DFT results

1. gallium nitride, Si–vacancy defect pair (Si_Ga–Va_Ga), defect charge -1, electron spin 1/2, point symmetry ~C1: PBEsol on HSE06 geometries net spin on all the Ga atoms 0.01 electrons, net spin on all the N atoms 0.99 electrons, net spin on all the Si atoms 0.00 electrons
2. IGZO in P2/m, Sn–vacancy defect pair (Sn_Ga–Va_Ga), row-wise ordering of Ga and Zn, pseudo-C1 defect with charge q = -1 and electron spin S = 1/2: r2SCAN on HSE06 geometries (remark: this charge is never the stable one) net spin on all the Ga atoms -0.01 electrons, net spin on all the In atoms 0.00 electrons, net spin on all the O atoms 0.96 electrons, net spin on all the Sn atoms 0.00 electrons, net spin on all the Zn atoms 0.05 electrons